First-principles data

* Si (Fd-3m), Cr on Si's site at the perfect screw dislocation, Burgers vector 1/2⟨110⟩, line along ⟨110⟩, core structure: glide set, reconstructed with a double period, one defect per 15.4 Å of line: dielectric-dependent r²SCAN hybrid on r²SCAN geometries (remark: the same calculation in r2SCAN missed its lab check) dislocation binding energy with the Fermi level at the middle of the band gap, positive if attractive, defect charge 0 in the bulk and -1 at the dislocation core 1.11 eV
* InP (No. 216), C_In at the In core of the 90° Shockley partial dislocation, Burgers vector 1/6⟨112⟩, line along ⟨110⟩, glide plane (111), core structure: glide set, with the double-period reconstruction, one defect per 16.7 Å of line: r²SCAN (remark: this method missed its lab check in Si; the core shifts or is rebuilt, so it depends on the defects' spacing; includes the potential of a charged line, which depends on the cell) segregation energy to the dislocation with EF at VBM + 0.54 eV, sign chosen so that positive means attraction 1.60 eV, segregation energy to the dislocation with EF at VBM + 1.03 eV, sign chosen so that positive means attraction 1.51 eV
* GaAs (No. 216), nickel interstitial at the As-core Lomer edge dislocation, Burgers vector 1/2⟨110⟩, line along ⟨110⟩, glide plane (001), core structure: 5/7 ring, one defect per 16.0 Å of line: HSE06 on r²SCAN geometries (remark: the same calculation in r2SCAN missed its lab check in Si; the crystal between the cell's cores is strongly sheared) segregation energy to the dislocation with EF at VBM + 0.28 eV, sign chosen so that positive means attraction 0.24 eV, segregation energy to the dislocation with EF at VBM + 0.69 eV, sign chosen so that positive means attraction 0.56 eV
* SiC (No. 216), Fe_Si at the Si core of the 90° Shockley partial dislocation, Burgers vector 1/6⟨112⟩, line along ⟨110⟩, glide plane (111), core structure: glide set, with the double-period reconstruction, one defect per 12.3 Å of line: HSE06 on r²SCAN geometries (remark: the same calculation in r2SCAN missed its lab check in Si) dislocation binding energy with the Fermi level at the middle of the band gap, positive if attractive, defect charge -1 in the bulk and 0 at the dislocation core 1.89 eV, defect–dislocation binding energy for q = +2, positive for attraction 3.13 eV, defect–dislocation binding energy for q = +1, positive for attraction 2.36 eV, defect–dislocation binding energy for q = 0, positive for attraction 2.03 eV, defect–dislocation binding energy for q = -1, positive for attraction 0.99 eV
* Ta (No. 229), V replacing Ta at a ⟨100⟩ dislocation of edge character, Burgers vector b = ⟨100⟩, ξ = ⟨011⟩, glide on (011), linear defect density of 1 per 9.3 Å: r²SCAN on PBEsol geometries (remark: this method missed its lab check) segregation energy to the dislocation, sign chosen so that positive means attraction 0.95 eV
* AlSb (No. 216), germanium on the aluminum sublattice at the Sb-core 90° Shockley partial dislocation, Burgers vector 1/6⟨112⟩, line along ⟨110⟩, glide plane (111), core structure: glide set, with the double-period reconstruction, one defect per 17.5 Å of line: r²SCAN (remark: this method missed its lab check in Si; includes the potential of a charged line, which depends on the cell) segregation energy to the dislocation with EF at VBM + 0.31 eV, sign chosen so that positive means attraction -0.03 eV, segregation energy to the dislocation with EF at VBM + 0.77 eV, sign chosen so that positive means attraction 1.05 eV
* ZnO (P63mc), interstitial Cu at the threading screw (c-type) dislocation, Burgers vector [0001], line along [0001], lowest core structure found, one defect per 10.4 Å of line: dielectric-dependent r²SCAN hybrid on r²SCAN geometries (remark: the same calculation in r2SCAN missed its lab check in Si) defect–dislocation binding energy for q = +1, positive for attraction 2.69 eV
* Nb (No. 229), N interstitial at the 1/2⟨111⟩ screw dislocation, dislocation with b = 1/2⟨111⟩ lying along ⟨111⟩, defect–image distance 8.5 Å along the line: r²SCAN on PBEsol geometries (remark: this method missed its lab check in other metals) segregation energy to the dislocation, sign chosen so that positive means attraction 0.12 eV
* GaN (No. 186), substitutional Ni on the Ga site at a perfect basal ⟨a⟩ screw dislocation, Burgers vector 1/3⟨11-20⟩, line along ⟨11-20⟩, core structure: shuffle set, in the middle of a six-membered ring, one defect per 12.7 Å of line: dielectric-dependent r²SCAN hybrid on r²SCAN geometries (remark: the same calculation in r2SCAN missed its lab check in Si) dislocation binding energy with the Fermi level at the middle of the band gap, positive if attractive, defect charge 0 in the bulk and -1 at the dislocation core 0.93 eV
* GaP (No. 216), As_Ga at the perfect screw dislocation, Burgers vector 1/2⟨110⟩, line along ⟨110⟩, core structure: glide set, reconstructed with a double period, one defect per 15.4 Å of line: r²SCAN (remark: this method missed its lab check in Si) segregation energy to the dislocation with EF at VBM + 0.16 eV, sign chosen so that positive means attraction 1.50 eV, segregation energy to the dislocation with EF at VBM + 1.38 eV, sign chosen so that positive means attraction 2.08 eV
* AlAs (F-43m), Be on Al's site at the Al core of the 90° Shockley partial, Burgers vector 1/6⟨112⟩, line along ⟨110⟩, glide plane (111), core structure: glide set, with the double-period reconstruction, one defect per 16.1 Å of line: HSE06 on r²SCAN geometries (remark: the same calculation in r2SCAN missed its lab check in Si; includes the potential of a charged line, which depends on the cell) segregation energy to the dislocation with EF at VBM + 0.94 eV, sign chosen so that positive means attraction 1.03 eV, segregation energy to the dislocation with EF at VBM + 1.68 eV, sign chosen so that positive means attraction -0.26 eV
* Ge (Fd-3m), Ge vacancy at the 90° Shockley partial, Burgers vector 1/6⟨112⟩, line along ⟨110⟩, glide plane (111), core structure: glide set, with the single-period reconstruction, one defect per 16.1 Å of line: HSE06 on r²SCAN geometries (remark: the same calculation in r2SCAN missed its lab check in Si; an electronic state is unsure; may include the metastable core's own relaxation) dislocation binding energy with the Fermi level at the middle of the band gap, positive if attractive, defect charge -2 in the bulk and -1 at the dislocation core 2.05 eV, defect–dislocation binding energy for q = 0, positive for attraction 2.22 eV, defect–dislocation binding energy for q = -1, positive for attraction 2.09 eV
* Pt (No. 225), Ge_Pt at the 60° 1/2⟨110⟩ dislocation, b = 1/2⟨110⟩, ξ ∥ ⟨110⟩, (111) glide plane, defect repeated periodically every 8.3 Å along the line: PBEsol (remark: the same calculation in r2SCAN missed its lab check in other metals) segregation energy to the dislocation, sign chosen so that positive means attraction 0.58 eV